Computed values

Compound; Space group; System; Method; Remark; Result
δ-ZnCl2 (100) slab; -; reaction ZnI* + Cl* → Zn vacancy + ZnClI(g) at a top Zn atom (originally bonded to 4 Cl), in-plane supercell area: 1.82 nm2; rev-vdW-DF2//r2SCAN+rVV10; not checked against measurements; desorption energy of the etch product 2.23 eV
Zn3MgSe4; No. 215; Ti in an interstitial position (Ti_i), chemically ordered alloy; r2SCAN with HSE06 band edges; "a lower state may be missing; a charge may not be stable; a further charge may be stable"; highest stable charge 4 e
gas-phase reaction HfI4 + Si(OH)(CH3)(OSiH3)2 → Hf(OSi(CH3)(OSiH3)2)I3 + HI; -; "second reactant: a molecular model of a silanol beside a methyl; surface modeled: a low-k organosilicate"; ωB97M-V//ωB97X-D3(BJ); "not checked against measurements; another of the model's groups binds in the highest saddle, which may lie too low"; activation enthalpy at 298 K (from separated reactants, singlet path) -26.8 kJ/mol
interstitial O near the interface of Si4O5N2 on Si(001); -; 0.6 Å into the Si from interface 1, bonded to 2 Si at charge 0, Fermi level at the VBM of Si, against O2 molecules; HSE06; "one site in one model; not checked against measurements"; formation energy (charge 0) -4.55 eV
zircon-type hafnium silicate; -; Cu in an interstitial position (Cu_i); r2SCAN; "the spin is unsure; a lower state may be missing"; "unpaired electrons (charge +3) 0.0; unpaired electrons (charge +2) 1; unpaired electrons (charge +1) 0.0; unpaired electrons (charge -1) 0.0; local moment on the Cu atom (charge +2, in its PAW sphere) 0.61 μB"
reaction Ti(cyclo[CCHCHCHCH])(CH3)2(Cp)* → Ti(CH3)2(Cp)* + cyclo[CCHCHCHCH]* on Si-terminated TiSi(210) (axes b < c < a); -; -; harmonic transition-state theory on RPBE//rev-vdW-DF2; an adsorbate's ring lies on the surface, and has nearly left its metal; "log10 of the forward rate constant in s⁻¹ (200 °C) 0.2; log10 of the forward rate constant in s⁻¹ (300 °C) 2.3; log10 of the forward rate constant in s⁻¹ (400 °C) 3.8"
amorphous HfO2 with 6.7 F per nm²; -; Cl atom (bonded to Zr) of intact adsorbed ZrCl4, coverage 0.84 per nm²; r2SCAN on r2SCAN+rVV10 geometries; "one small patch, and a learned potential made the glass; the surface is metastable, as it has a lower form; a bond of the surface opens"; "Bader charge of Cl (ground state) -0.56 e; Bader charge of Cl (with the core hole, counting its charge) 0.12 e; adsorbate's gain of Bader electrons with the core hole (which overstates the charge transfer) 0.18"
migration of the complex of substitutional Sn and a vacancy on Al sites along the Σ3 (112) symmetric tilt grain boundary about [1-10] in CsCl-structured IrAl; -; -; RPBE; not checked against measurements; segregation energy from the same defect in bulk IrAl (negative if bound) -0.88 eV